First-principles data

## L12 Al3Sc (Pm-3m), Ni on Sc's site
RPBE results
remark: not checked against measurements
relaxation volume: -4.5 Å^3
lowest (most negative or least positive) strain derivative of the formation energy among defect orientations, (001) biaxial tension: 15 meV/%
largest (most positive or least negative) strain derivative of the formation energy among defect orientations, (001) biaxial tension: 79 meV/%
lowest slope of formation energy vs. tensile strain among defect orientations, uniaxial stress along [100]: -20 meV/%
rate of change of the formation energy with uniaxial-stress tensile strain along [100], highest value over orientations: 33 meV/%

## Sr$_{2}$PbGe$_{2}$ (Cmmm, no. 65), r²SCAN geometry, a < c < b setting
HSE06 results
areal ballistic conductance for transport normal to the (111) plane: 0.345 ×10¹⁵ S/m²

## second intermediate in the aqueous cleavage of the Si-N bond of Si(NH2)3-NHSiF3 (a cluster model of silicon nitride) by HF with H3O⁺, 3 further explicit waters, etchant at 1 mol/L, its parts already together, associative path; at this point: adduct
B3LYP-D4/C-PCM results
r(Si–N_leaving): 1.760 angstrom
interatomic distance between Si and O in the new bond: 1.654 angstrom
∠(new ligand–central atom–leaving group): 115 deg

## amorphous indium-gallium oxide (1:5 In:Ga), H atom (neighbours Ga at 2.07 Å (which has 5 O), Ga at 2.07 Å (4 O); nearest O at 2.23 and 2.26 Å) with the most spin in its sphere at interstitial H (charge 0; as H on metal; nearest metals Ga at 2.1 Å, Ga at 2.1 Å, Ga at 2.6 Å, Ga at 3.0 Å and Ga at 3.1 Å)
LAK on r2SCAN geometries results
remark: a learned potential made the glass; this form is never the stable one in HSE06
integrated s spin density within the atom's PAW sphere: 0.315 electrons

## the reaction SiHF* → SiF* + H* on Mo(111)
rev-vdW-DF2 results
remark: this method missed its lab check
transition-state energy relative to the adsorbed reactant: 0.14 eV

## bare Ru(0001), reaction [C4H9O3P]H* + HfCp(NMe2)3 → [C4H9O3P]Hf(C5H5)(NMe2)2* + HNMe2 (HfCp(NMe2)3 = (cyclopentadienyl)tris(dimethylamido)hafnium) at a full inhibitor layer of butylphosphonic acid (bound by BuPO3H2 → PC4H10O3* + ½ H2; 5.7 per nm²), less one molecule per cell,, 1.57 nm² cell
r2SCAN+rVV10 results
remark: an unconfirmed saddle; the reference layer relaxed to a lower form
Bader charge on the reacting O atom in the transition state: -1.55 e
Bader charge on the reacting H atom in the transition state: 0.44 e
Bader charge on the reacting Hf atom in the transition state: 2.38 e
Bader charge on the reacting N atom in the transition state: -1.17 e

## CH$_{3}$C(CH)OH on Ir(211)
RPBE//rev-vdW-DF2 results
remark: the same calculation in rev-vdW-DF2 missed its lab check
E$_{f}$ [CH$_{4}$(g)/H$_{2}$O(g)/H$_{2}$(g) reference]: 2.86 eV

## Cl loss from adsorbed Mo(NH$_{2}$)Cl$_{2}$ to give Mo(NH$_{2}$)Cl* and Cl* on β-Mo$_{2}$N(001) with Mo/N termination
rev-vdW-DF2 results
remark: this method missed its lab check
transition-state energy relative to the adsorbed reactant: 0.04 eV

## the sublimation 1/2 Ga2(OSiMe3)2Cl4(s) → GaC3Cl2H9OSi(g), molecular crystal, space group P21/c, 2 formula units per primitive cell, hypothetical packing copied from the Al analogue
r2SCAN-D4//rev-vdW-DF2 results
remark: the same calculation in rev-vdW-DF2 missed its lab check on differences between like compounds
vibrationless sublimation energy Δ$_{sub}$E at 0 K: 169.7 kJ/mol
sublimation enthalpy ΔH$_{sub}$ at 298 K: 164.5 kJ/mol

## the gas-phase dissociation Ti(C5Me5)(OMe) → Ti(OMe) + C5Me5
ωB97M-V//ωB97X-D3(BJ) results
remark: not checked against measurements; a ground state's spin is unsure
BDE at 0 K: 4.32 eV

## adsorbate-free Pt(111), O atom (in O3Ru; bonded to Ru, and to Pt of the surface; one of 2 alike) of the adsorbed product of the step RuO4 → RuO3* + O*, coverage = 0.94/nm2
r2SCAN+rVV10 results
remark: the program warned about the relaxation's electronic state; the product may have lower forms
internuclear distance of the oxygen-ruthenium bond: 1.78 angstrom
length of the O-Pt bond to the substrate: 2.02 angstrom
z coordinate relative to the highest non-hydrogen atom of the slab without adsorbate: 2.1 angstrom

## a-InGaZnO (In:Ga:Zn = 2:1:2), In atom (neighbours O at 2.17, 2.23, 2.23, 2.26, 2.27, 2.28 and 2.42 Å; nearest metal Ga at 3.07 Å; 4.16 Å from the defect) at an O vacancy (charge +1; the missing O was bonded to 1 In, 1 Ga and 1 Zn; nearest metals Zn at 1.8 Å, In at 1.9 Å, Ga at 2.4 Å, Zn at 3.0 Å and In at 3.3 Å)
LAK on r2SCAN geometries results
remark: a learned potential made the glass; this form is never the stable one in HSE06
integrated s spin density within the atom's PAW sphere: 0.002 electrons
p-projected spin density integrated over the atomic PAW sphere: 0.001 electrons
on-site d spin population (PAW sphere): 0.000 electrons

## monoclinic (P21/c) ZrO2 with Fe on 6.25% of the cation sites and compensating vacancies on 1.56% of the O sites, stress-free, one quasi-random Zr30Fe2O63 cell
r2SCAN+rVV10 results
mean static k value at fixed strain: 20.0
ε$_{min}$^S (static, smallest principal value): 16.9
intermediate principal low-frequency dielectric constant at constant strain, ionic plus electronic: 21.0
ε$_{max}$^S (static, largest principal value): 22.2

## freestanding polar orthorhombic (Pmn2_1) HfO$_{2}$ (101) slab with 6 cation layers, positive termination with F⁻ attached, negative termination with O substituted by F, 1 of each per 26 Å² in-plane cell, indices in the 3.4 × 5.1 × 3.8 Å basis
PBEsol on r2SCAN+rVV10 geometries results
remark: not checked against measurements
bulk energy of the parent phase with respect to monoclinic P21/c bulk: 115.1 meV per cation

## gaseous SiF2Br, name: bromodifluorosilyl radical
ωB97M-V without VV10//ωB97X-D3(BJ) results
dipole moment μ: 1.07 D

## gaseous MnBr3, name: manganese tribromide
ωB97M-V//ωB97X-D3(BJ) results
remark: spin-contaminated
E(cation, rearranged minimum) − E(cation, neutral geometry): -0.98 eV

## La$_{3}$Nb$_{2}$N$_{6}$ (I4/mmm, no. 139), DFT-r2SCAN optimised crystal structure
LAK + Boltzmann transport with a constant mean free path results
remark: not checked against measurements
orbital MR (B ⊥ I, Bλ = 100 T nm, three-axis average): 0.93 %
orbital MR (B ⊥ I, Bλ = 1000 T nm, three-axis average): 36 %
relative resistivity change from orbital motion in a longitudinal magnetic field, averaged over three axes at Bℓ = 100 T nm: 0.51 %
relative resistivity change from orbital motion in a longitudinal magnetic field, averaged over three axes at Bℓ = 1000 T nm: 9.0 %

## Ca-doped m-ZrO$_{2}$ (P21/c), 3.12 cat% Ca, with 1.56% compensating O vacancies, epitaxially strained to the (111) plane of the polar phase at +1% biaxial strain, in its own lowest-energy orientation, single Zr$_{31}$CaO$_{63}$ SQS
PBEsol results
remark: not checked against measurements
smallest pseudocubic lattice constant: 4.948 angstrom
length of the middle pseudocubic axis: 5.102 angstrom
largest of the three pseudocubic cell lengths: 5.316 angstrom

## 4H-SiC, O at an interstitial site adjacent to an O atom occupying a C lattice site, 4H polytype, charge 0, C1 but nearly Cs symmetry, local vibrational mode: the 3rd highest of 3, mostly of atoms other than the defect's O and O, in a phonon gap
RPBE at r2SCAN's lattice results
remark: its lab check passed, but had no case like this
harmonic vibrational frequency: 634 cm^-1

## Σ11 (77-1)/(-5-57)[1-10] asymmetric tilt grain boundary in rock-salt TiN
PBEsol + Landauer transport results
remark: the same calculation in r2SCAN missed its lab check on pure metals' clean boundaries
specific resistance (resistance × area): 1.23 fΩ m²
average electron reflection coefficient, incident from the (77-1) grain: 60.6 %
average electron reflection coefficient, incident from the (-5-57) grain: 62.0 %
Landauer–Büttiker conductance per unit area: 0.4977 ×10¹⁵ S/m²

## gas-phase silylation SiHCl3 + SiHCl3 → SiHCl2SiCl3 + HCl
ωB97X-D3(BJ) results
molar reaction entropy Δ$_{r}$S at T = 298 K and p = 1 bar: -8.6 J/(mol K)
ΣZPE(products) − ΣZPE(reactants): -7.3 kJ/mol

## amorphous indium-zinc oxide (1:3 In:Zn), O atom (bonded to 4 Zn at 1.94 to 1.98 Å), melt-quench model no. 1, without defects
r2SCAN with semicore states results
remark: such values missed their lab check; a learned potential made the glass
¹⁷O quadrupole coupling constant (C_Q): 3.00 MHz

## Si, H at an interstitial site adjacent to Ge on a lattice site, charge 0, spin 1/2, about C3v symmetry, nucleus: H with 1 Si at 1.58 Å and 1 Ge at 1.71 Å, part of the defect, 1.71 Å from the atom with the most spin
r2SCAN on HSE06 geometries results
remark: this charge is never the stable one; probably depends on the cell's size
isotropic hyperfine constant a of the ¹H nucleus: -42.8 MHz
¹H anisotropic hyperfine constant b (A∥ = a + 2b): 9.56 MHz
Voronoi atomic spin population ρ: 0.059 electrons

## clean a-InGaZnO$_{4}$ slab, surface Zn atom (bonded to 3 O, and to O of the adsorbate; 1.7 Å below the adsorbate-free surface's top heavy atom) beside intact adsorbed HCOOH, coverage = 0.86/nm2
HSE06 ΔSCF on r2SCAN+rVV10 geometries results
remark: its lab check passed, but had no case like this; one small patch, and a learned potential made the glass; at best metastable, as a reacted form is lower
Zn 2p3/2 chemical shift referenced to the substrate's own Zn 2p3/2 line: 0.46 eV